Computed values

crystal & symmetry & system & functional & result \\
\hline
Al3 As2 N1 & P-3m1, trigonal & - & PBEsol & formation energy per atom -0.22 eV/atom \\
Cd4 S5 Zn1 & I-4m2, tetragonal & under biaxial strain of -2.4% in the (001) plane, other dimensions fixed & r2SCAN & calculated band gap Eg 1.75 eV \\
BaMgAg2P2O8 & P-3 & - & HSE06+BSE & lowest direct exciton binding energy 1.150 eV; lowest dipole-allowed exciton energy 4.100 eV; refractive index at λ = 589 nm from the Bethe–Salpeter equation 1.843 \\
B2 tin telluride & - & - & HSE06 & density of electronic states g(E) within roughly 0.2 eV on either side of the Fermi level 0.545 states/eV per atom; average electron speed at the Fermi level 8.520 10⁵ m/s \\
Cu1 Nd1 Ni4 & Cmmm, orthorhombic & - & PBEsol & V/N 13.5 Å^3/atom \\
Au1 Ba2 Cu1 P2 & P-6m2, hexagonal & at 6 gigapascals & r2SCAN & calculated band gap Eg 0.00 eV \\
CsCl-type TaMo & - & - & HSE12s & calculated band gap Eg 0.00 eV \\
Ge2 Si3 Sn1 & I-4m2, tetragonal & - & HSE06 & calculated min. direct gap 0.795 eV \\